α-elemental boron, ε = +1.6% along [11-20], all other strain components zero | PBEsol (remark: doubtful) | mean electron mass: 0.69 m_e; vs lab value: unstrained B (β-rhombohedral, R-3m): electron mass 4.5 m_e
Cu2MoSe4 in I-42m | r2SCAN | hole mass (harmonic mean over directions): 0.734 m_e
tetragonal Zr2HgSn in P4/mmm | PET-OMat-S (machine-learned potential) | volume: 21.9 Å³/atom
Ge2SeTe, sheet, +3% uniaxial strain along a shortest lattice vector | MS0 | mean electron mass: 0.11 m_e
orthorhombic GeSnC in Fdd2 | HSE06 (remark: doubtful: the cells may differ in a second way, such as a distortion that only some of them made, so their differences needn't come from the stated change) | density of states within about 0.4 eV of the Fermi level: 0.285 states/eV per atom
KPtH3 in P63/mmc | PBEsol | lowest optical phonon at the zone centre (negative if imaginary): 51.86 cm⁻¹
hexagonal ScBr2I in P6_3/mmc | PBEsol | volume: 30.8 Å³/atom
ReWMo2Se8 in Imm2 | TM | theoretical band gap: 0.00 eV
rhombohedral PtAg in R-3m, +0.5% biaxial strain parallel to (0001) | PET-OMat-S (machine-learned potential) | volume: 16.5 Å³/atom
tetragonal NaCaIrH6 in I-4m2 | PBEsol | volume: 10.1 Å³/atom
Pb5Sn2S7 in C2/m, at 2 GPa | SCAN | median energy of the optical transitions: 2.649 eV
orthorhombic copper zinc silicon selenide, at 2 GPa | HSE12 | theoretical smallest direct gap: 2.184 eV | median energy of the optical transitions: 6.597 eV; vs lab value: Cu2ZnSiSe4 (wurtz-stannite, Pmn21) at ambient pressure: smallest direct gap 2.35 eV (300 K)
rhombohedral copper(II) carbodiimide in R-3m, under uniaxial strain of -4.5% in the [0001] direction | PBEsol+D3(BJ) | density of states within about 0.2 eV of the Fermi level: 0.473 states/eV per atom | mean Fermi velocity: 3.999 10⁵ m/s
Sr3MnN3 in P63/m | MS-PBEl | density of states within about 0.4 eV of the Fermi level: 0.403 states/eV per atom | spin polarisation near the Fermi level: 69.98 % | largest spin moment on one atom: 1.303 μB
trigonal HgCd7S6Se2 in P3m1 | r2SCAN-L | volume: 26.6 Å³/atom
B2 NiMn in Pm-3m | r2SCAN | net moment: 2.42 μB/atom